DFT (PBEsol) run on single Ir adatom on hydroxylated monoclinic HfO2(-111), with 2.3 terminal OH and 2.3 bridging OH per nm², incl. any reaction with the surface (remark: the same calculation in r2SCAN+rVV10 missed its lab check; it reacts with the surface, and a lower structure may well be missing) finished: adatom adsorption energy vs. free atom, sign chosen so that positive means bound = 4.71 eV